DFT results

| formula | space group | functional | formation energy [eV atom⁻¹] |
|---|---|---|---|
| UBr3F | C2/m, No. 12 | r²SCAN+rVV10 | -2.18 |
| BaSrGe2 | Pmc21 | DFT-r2SCAN | -0.69 |
| CuMn<sub>3</sub>Cr<sub>2</sub>(PO<sub>4</sub>)<sub>6</sub> | P1 | r²SCAN+U | -2.19 |
| C<sub>6</sub>H<sub>8</sub>Cl<sub>2</sub>N<sub>2</sub>Pd | P2/c | r²SCAN+rVV10 | -0.24 |
| Gd2FeCo2 | Immm | DFT-r2SCAN | -0.06 |
| TiPdSi | Pnma | DFT-r2SCAN | -0.87 |
| MnFeRh<sub>6</sub> | P4/mmm | DFT-r2SCAN | -0.17 |
| Ag<sub>3</sub>ReBr<sub>2</sub>F<sub>6</sub> | C2/m | DFT-r2SCAN | -1.54 |